Compound; Symmetry; Method; Result
YPaO4; C2/m; r²SCAN; "theoretical density 8.23 g/cm³; signed distance to the hull of all other phases (positive above) -153 meV atom⁻¹; cohesive energy 7.66 eV atom⁻¹"
Mn4Si; I4/m; r²SCAN; "theoretical density 6.17 g/cm³; cohesive energy 3.70 eV atom⁻¹; DOS(E_F) 0.48 per eV per atom"